Task: estimate the HSEsol result for Ge5SSe3Te (space group R3m) (under biaxial strain of +0.5% in the (0001) plane).
Answer: calculated energy band gap 0.53 eV

Task: estimate the HSE06 result for In3GaPSb3 (space group Amm2).
Answer: volume 31.2 A^3/atom

Q: What does HSE06+D3(BJ) give for AsPS4Ti4 (space group P2/m)?
A: The ΔEf is -1.38 eV atom⁻¹.

Q: What does HSE06 give for Hg4Mg2SSe5 (space group Cm)?
A: The calculated energy band gap is 1.00 eV.